- Sc3AlN4 in #221: SevenNet-0 (machine-learned potential) bulk modulus K 215 GPa
- rocksalt LiCl: PBEsol bulk modulus K 35 GPa; vs experiment: bulk modulus = 29.65 GPa (rock salt, 295 K, isothermal, ultrasonic pulse)
- RuO2 in P42/mnm: PET-OMat-S (machine-learned potential) bulk modulus K 258 GPa; vs experiment: bulk modulus = 270 GPa (rutile, isothermal)
- TiSiN2O in #9: MACE-MPA-0+D3(BJ) (machine-learned potential) (remark: doubtful: it relaxed to a cell whose proportions differ from the given one's by over 8%) bulk modulus K 106 GPa
- NaCuBr2 in #123: PBE bulk modulus K 32 GPa
- CdGa2S4 in #227: PET-MAD-S 1.6+D3(BJ) (machine-learned potential) bulk modulus K 85 GPa
- TiCoAl2 in P3m1: SevenNet-l3i5 (machine-learned potential) (remark: doubtful: it relaxed to a cell whose proportions differ from the given one's by over 8%) bulk modulus K 123 GPa
- CdZrN2 in #166: PBE bulk modulus K 168 GPa
- PbZn2I6 in #160: MACE-MPA-0+D3(BJ) (machine-learned potential) bulk modulus K 18 GPa
- Zr4Si3Ge in #10: PET-MAD-S 1.6 (machine-learned potential) bulk modulus K 102 GPa
- In6As5N in P31m: PBEsol bulk modulus K 64 GPa
- VNbC2 in #74: PET-OMAD-S (machine-learned potential) bulk modulus K 285 GPa